{"formula": "NbSr2O4", "sg": "I4/mmm", "xc": "r²SCAN+rVV10", "spin polarization of the current (negative for minority spin) [%]": 0.0, "r.m.s. velocity on the Fermi surface [10⁵ m/s]": 4.79, "ħω_p (minimum over directions) [eV]": 0.28, "bulk resistivity times mean free path, ρ0λ [10⁻¹⁶ Ω m²]": 28.4, "resistivity × electron MFP, best axis [10⁻¹⁶ Ω m²]": 19.0, "largest plasma energy ħω_p along any direction [eV]": 3.65}
{"formula": "PSBr", "sg": "Ama2", "xc": "the Bethe-Salpeter equation (on r²SCAN's bands)", "Bethe-Salpeter binding energy Eb of the first singlet exciton [eV]": 0.430, "energy of the first bright exciton relative to the lowest singlet exciton [meV]": 0.000, "total oscillator strength density of the lowest-lying bright exciton [per nm³]": 0.79, "oscillator strength of the first bright exciton along its strongest polarization direction [per nm³]": 2.4, "energy of the lowest singlet exciton relative to the lowest triplet [meV]": 296.3}
{"formula": "ZnRuSrH6", "sg": "R3m", "xc": "HSE06 hybrid DFT", "calculated minimum vertical gap between the valence and conduction bands [eV]": 3.55}
{"formula": "IrZrSi", "sg": "Pnma", "xc": "r2SCAN meta-GGA", "TD-DFT optical penetration depth δp at λ = 30.4 nm [nm]": 9.7, "TD-DFT optical penetration depth δp at λ = 58.4 nm [nm]": 11.4, "reflectance at a wavelength of 30.4 nm from time-dependent density functional theory [%]": 2.95, "reflectance at a wavelength of 58.4 nm from time-dependent density functional theory [%]": 17.2}
{"formula": "Li2ZrS3", "sg": "P-1", "xc": "r²SCAN, of the electrons alone, at long wavelengths", "refraction index": 2.673, "n_max − n_min": 0.382}
{"formula": "ZrGa2", "sg": "Imma", "xc": "r2SCAN meta-GGA", "magnetic moment [μB per atom]": 0.0}
{"formula": "Sn3KSbTe5", "sg": "R3m", "xc": "r2SCAN meta-GGA", "average volume per atom [Å³ per atom]": 34}
{"formula": "Co2NbYGe2Si2", "sg": "Pmma", "xc": "r2SCAN meta-GGA", "r.m.s. velocity on the Fermi surface [10⁵ m/s]": 4.60, "maximum-to-minimum plasma frequency ratio": 2.06}